* AsP (space group P-3m1): r2SCAN+rVV10 area-normalized exfoliation energy 15.6 meV/Å², energy per atom required to isolate a layer from the bulk 80 meV atom⁻¹, vacuum level difference between the two sides of the monolayer 0.47 eV, vertical distance between the top and bottom atoms of a layer 1.30 angstrom
* NbSe2ICl (space group P-1): r2SCAN+rVV10 area-normalized exfoliation energy 15.8 meV/Å², energy per atom required to isolate a layer from the bulk 63 meV atom⁻¹, exfoliation energy E_exf referenced to a more stable stacking sequence 16.0 meV/Å²
* calcium bromide chloride (CaBrCl) (space group P2_1/m): r2SCAN+rVV10 area-normalized exfoliation energy 9.4 meV/Å², energy per atom required to isolate a layer from the bulk 47 meV atom⁻¹, exfoliation energy E_exf referenced to a more stable stacking sequence 9.6 meV/Å², IE (monolayer) 8.09 eV
* Mg2Al2S5 (space group P-3m1): r2SCAN+rVV10 area-normalized exfoliation energy 15.3 meV/Å², energy per atom required to isolate a layer from the bulk 20 meV atom⁻¹, IE (monolayer) 5.57 eV, monolayer electron affinity χ 3.06 eV
* indium oxychloride (InOCl) (space group Pmmn): r2SCAN+rVV10 area-normalized exfoliation energy 13.2 meV/Å², energy per atom required to isolate a layer from the bulk 32 meV atom⁻¹, IE (monolayer) 8.07 eV, monolayer electron affinity χ 4.68 eV
* NdSmGeI2 (space group P3m1): r2SCAN+rVV10 (remark: 4f levels left out) area-normalized exfoliation energy 13.3 meV/Å², energy per atom required to isolate a layer from the bulk 43 meV atom⁻¹, exfoliation energy E_exf referenced to a more stable stacking sequence 13.7 meV/Å², vacuum level difference between the two sides of the monolayer 0.07 eV
* CoRhTe4 (space group P2/m): r2SCAN+rVV10 area-normalized exfoliation energy 41.1 meV/Å², energy per atom required to isolate a layer from the bulk 174 meV atom⁻¹, monolayer DOS at EF 0.50 per eV per atom, work function of the layer 5.19 eV, vertical distance between the top and bottom atoms of a layer 3.05 angstrom
* InRhCl6 (space group C2): r2SCAN+rVV10 area-normalized exfoliation energy 12.5 meV/Å², energy per atom required to isolate a layer from the bulk 52 meV atom⁻¹, IE (monolayer) 7.36 eV, monolayer electron affinity χ 4.90 eV